DFT results

r2SCAN meta-GGA predicts that interfacial Mn at coincident Ru(0001)/w-AlN(000-1) (N-terminated) (most energetically favourable site, 1 impurity atom per 0.76 nm², cell matching 4:3, misorientation 30°, strain on AlN 0.5%/0.5%) (remark: an idealized interface, with no sites tried inside the AlN) has a distance from the Mn solute to the nearest N atom of 2.53 Å, a distance from the Mn solute to the nearest Ru atom of 2.57 Å, a distance from the Mn solute to the nearest Al atom of 2.98 Å, a Bader partial charge of the Mn impurity atom of 0.92 e, an atomic magnetic moment of the Mn solute, Hirshfeld partitioning of 3.69 μ_B and a Voronoi volume of the Mn solute of 13.6 Å3.